Computed values

cubic GaAs (space group No. 216), shear plane (111), shear direction [11̄0], remaining stresses zero / DFT-r2SCAN / distance between the Ga-As neighbours that the load stretches most (at 38.5% shear strain): 2.580 Å